Simulation summary

Calculations on a substrate-free Hf0.5Zr0.5O2 film with a thickness of 8 cation layers, cut parallel to the (011) plane of the polar Pca21 crystal (P ∥ c, Hf/Zr layer-ordered, ε = -3% biaxial, 1 OH⁻ on the +P face and 1 H⁺ on the −P face per 35 Å²) with r2SCAN+rVV10 (remark: not checked against measurements; it may have no barrier to the lower form; only metastable) yield a surface stress along the 5.09 Å cell edge (tensile positive) of 3.66 N/m, a surface stress σs perpendicular to the 5.09 Å cell vector (negative if compressive) of 8.37 N/m and a magnitude of the surface shear stress along the 5.09 Å cell edge of 0.49 N/m.